Calculated properties

## the N-terminated rock-salt TiN(111) / Al-terminated θ-CuAl2(110) junction, listed from the bottom up, matched at 19:7 surface cells, strained by up to 1.4%, each crystal's close-packed rows turned from the last one's by 10°
LAK + Landauer transport results
remark: the same calculation in r2SCAN missed its lab check on sharp joins of pure metals; an idealized interface; may not be converged; a layer is distorted or partly rebuilt; a lower structure may exist
specific resistance: 3.96 fΩ m²
mean electron reflection probability (incident from the lower TiN): 84.5 %
mean electron reflection probability (incident from the upper CuAl2): 77.1 %
Landauer conductance per area: 0.2040 ×10¹⁵ S/m²

## Cu [Fm-3m], interstitial N, under 1 bar of N2, if no compound forms
RPBE on rescaled r2SCAN geometries results
remark: the same calculation in r2SCAN missed its lab check on heats of solution
log10 of the solubility in N atoms per host atom (100 °C): -36.4
log10 of the solubility in N atoms per host atom (400 °C): -22.2
log10 of the solubility in N atoms per host atom (800 °C): -15.5

## CH2NH/C54-TiSi2(111) (Si-terminated)
r2SCAN+rVV10//rev-vdW-DF2 results
remark: the same calculation in rev-vdW-DF2 missed its lab check
adsorption energy (negative if bound): -1.94 eV
formation energy (against CH4(g), NH3(g) and H2(g)): 0.74 eV

## oxygen vacancy in amorphous mixed Ga–Zn oxide, metal ratio Ga:Zn = 2:1, model 5 (168 atoms/cell)
HISS + transition-state theory with r2SCAN prefactors results
remark: a learned potential made the glass; not checked against measurements; a lower path may be missing
log10 of the defect's diffusivity in cm²/s (charge +2, at 100 °C): -25.1
log10 of the defect's diffusivity in cm²/s (charge +2, at 200 °C): -20.2
log10 of the defect's diffusivity in cm²/s (charge +2, at 300 °C): -17.1
log10 of the defect's diffusivity in cm²/s (charge +2, at 400 °C): -14.9

## amorphous SiO2 surface bearing 4.1 OH groups per nm², reaction [C2H3O2]* + Ru(dmbd)(CO)3 → [C2H3O2]Ru(dmbd)(CO)2* + CO (Ru(dmbd)(CO)3 = tricarbonyl(2,3-dimethylbutadiene)ruthenium) at a full inhibitor layer of acetic acid (bound by AcOH + OH* → C2H3O2* + H2O; 3.4 per nm²), less one molecule per cell,, surface cell area 1.45 nm², p = 10 Pa
transition-state theory on rev-vdW-DF2//r2SCAN+rVV10 results
remark: not checked against measurements; an unconfirmed saddle; one patch of a glass that a learned potential made; the slab has a lower form; with estimated vibrations
log10 of the net rate per site in s⁻¹, ignoring competing reactions (150 °C): -14.1
log10 of the net rate per site in s⁻¹, ignoring competing reactions (250 °C): -11.5
log10 of the net rate per site in s⁻¹, ignoring competing reactions (350 °C): -9.8

## isolated neutral Sr–Au atom pair, lowest-lying electronic state obtained
scalar-relativistic r2SCAN results
highest occupied orbital energy (2.4 Å apart): -3.21 eV

## polar orthorhombic (Pca21) HfO2 with Ti on 6.25% of the cation sites, clamped to the polar phase's (111) plane at -3% biaxial strain, in its own lowest orientation, one quasi-random Hf30Ti2O64 cell
GGA-PBEsol results
remark: not checked against measurements
energy relative to the polar Pca21 film: -1.0 meV per formula unit

## the gas-phase reaction GeCl3(NHiPr) → GeCl3(NH2) + propene
transition-state theory on PBE0-D3(BJ) results
remark: not checked against measurements
log10 of the high-pressure rate constant in s⁻¹ (200 °C): -17.1
log10 of the high-pressure rate constant in s⁻¹ (300 °C): -11.7
log10 of the high-pressure rate constant in s⁻¹ (400 °C): -7.9

## gas-phase electron-impact dissociative ionization e + MoF3(NH2) → MoF3⁺ + NH2 + 2e
PBE0-D3(BJ)//ωB97X-D3(BJ) results
remark: not checked against measurements
thermochemical threshold energy at 0 K: 12.39 eV

## MgO [Fm-3m], copper-for-magnesium substitution, ground-state structure at each charge state q
r²SCAN results
remark: not checked against measurements
relaxation volume (charge 0): 0.4 Å³

## splitting of chemisorbed CH2CH into adsorbed CH2C and a hydrogen adatom on Si-terminated WSi2(112) with the tetragonal structure
harmonic transition-state theory on RPBE//rev-vdW-DF2 results
remark: the barrier may be too low, as DFT didn't follow the whole path
log10 of the forward rate constant in s⁻¹ (200 °C): 3.5
log10 of the forward rate constant in s⁻¹ (300 °C): 5.2
log10 of the forward rate constant in s⁻¹ (400 °C): 6.4

## wurtzite ZnO, zirconium-for-zinc substitution, q = +2, defect density 1×10²⁰ cm⁻³, without phonon-carrier scattering, orientational average
PBEsol (partly with r2SCAN force constants) + T-matrix and Boltzmann transport results
remark: the same calculation in r2SCAN missed its lab check on dopants that give free carriers; the defect's scattering is probably a little low; the change in the bonds probably reaches beyond the atoms calculated
lattice thermal conductivity at 300 K (free paths limited by boundaries to 20 nm): 8.64 W/(m K)
lattice thermal conductivity at 300 K (free paths limited by boundaries to 100 nm): 15.3 W/(m K)
lattice thermal conductivity at 300 K (free paths limited by boundaries to 1000 nm): 22.7 W/(m K)

## Si(001)-(2×1) with SB steps having rebonded edges and H passivation away from the reaction site, reaction SiH3Cl(g) → SiH3* + Cl* (dissociative adsorption) at two neighbouring rebonded atoms at a step's foot (bare Si and bare Si), A = 4.73 nm² per surface cell
r2SCAN+rVV10 results
remark: this method missed its lab check on barriers
activation barrier (from the adsorbed state): 0.21 eV
transition-state energy (relative to the separated reactants): -0.10 eV
reverse barrier: 2.45 eV
overall barrier (largest rise from any state to a later one): 0.21 eV

## alpha-Al2O3 [R-3c], F on O's site next to a vacancy of Al, charge 0, spin 1, about C1 symmetry, nucleus: O with 4 Al at 1.86 to 2.07 Å, 2.29 Å from the atom with the most spin
DD-PBE0 on HSE06 geometries results
isotropic ¹⁷O hyperfine coupling a: -18.4 MHz
axial ¹⁷O hyperfine coupling b (A∥ = a + 2b): -11.3 MHz
quadrupole coupling eQVzz/h of ¹⁷O: 3.30 MHz
net spin on the atom (in its Voronoi cell): 0.128 electrons

## dissociative ionization of gaseous HfF(OH)2 into Hf(OH)2 + F⁺ + 2 e⁻ by electron impact
r2SCAN-D4//ωB97X-D3(BJ) results
remark: not checked against measurements
thermochemical threshold energy at 0 K: 24.71 eV

## clean molybdenum (110) surface, ordered monolayer of the phosphonic acid C2H7O3P (R-PO(OH)2 → RPO3H* + ½ H2, R = ethyl)
rev-vdW-DF2 results
remark: not checked against measurements; a small difference, which magnifies errors
reaction energy per added molecule (on going from 3.58 to 4.09 per nm², negative if favourable): -3.2 eV
reaction energy per added molecule (on going from 4.09 to 4.77 per nm², negative if favourable): -3.6 eV

## Ga2O3(s) [C2/m], etch reaction 1/2 Ga2O3(s) + 3 H(Me2amd)(g) → Ga(Me2amd)3(g) + 1.5 H2O(g) (Me2amd = N,N'-dimethylacetamidinate)
r2SCAN+rVV10 results
overall reaction energy per atom removed: 1.28 eV

## rhombohedral (R3m) InGaZnO4 in which 6.25% of the Zn is replaced by Si ([Si] = 7.7×10²⁰ cm⁻³), layered Ga/Zn ordering, periodically repeated neutral impurities of Cs symmetry, r2SCAN lattice of the pure host crystal, spin-orbit coupling not included
r²SCAN results
remark: the same calculation in HSE06 missed its lab check
theoretical change in the band gap on doping (between the host-like band edges): -0.012 eV

## tetragonal BaTiO3 [P4mm], Ga on Ti's site
r²SCAN results
remark: the perfect host is probably unstable at 0 K
unpaired electrons (charge +1): 0.0
unpaired electrons (charge 0): 1
unpaired electrons (charge -1): 0.0

## V_O near the a-Al2O3/a-InGa3Zn2O8 interface, 0.7 Å into the amorphous Al2O3 from interface 1, total charge +2, reaction: H in the O vacancy + H on a nearby anion → the vacancy + H2
HSE results
remark: one path at one site in one model; not checked against measurements
forward barrier: 0.86 eV
reverse barrier: 0.54 eV
reaction energy (final less initial state): 0.31 eV

## AlHCl(ads) → AlCl(ads) + H(ads) on RhAl(110) with mixed Al/Rh termination
harmonic transition-state theory on RPBE//rev-vdW-DF2 results
log10 of the backward rate constant in s⁻¹ (300 °C, per site at unit coverages): 12.1

## the fcc Rh(111) / 1 atomic plane of bcc W(110) / fcc Rh(111) junction, listed from the bottom up, matched at 6:5:6 surface cells, strained by up to 2.6%, each crystal's close-packed rows turned from the last one's by 19° then 19°, the two leads twinned
r²SCAN results
remark: an idealized interface; a layer is distorted or partly rebuilt
net Bader charge per area of the lower Rh: -4.5 e/nm²
net Bader charge per area of the W: 9.0 e/nm²
net Bader charge per area of the upper Rh: -4.5 e/nm²

## Al(CH3CH(CH2)CH3)2Cl(ads) on Al3Ti(110) (Al termination)
rev-vdW-DF2 results
remark: some starts fell apart, so it may be short-lived
zero-point energy change on adsorption: -0.01 eV
net Bader charge on the adsorbate: -1.02 e
work function change on adsorption (one adsorbate per 1.87 nm²): -0.08 eV
highest harmonic wavenumber of the adsorbate: 3000 cm-1

## the gas-phase dissociative electron attachment e⁻ + BrF3 → BrF2 + F⁻
r2SCAN-D4//ωB97X-D3(BJ) results
remark: not checked against measurements
thermochemical threshold energy at 0 K: -0.96 eV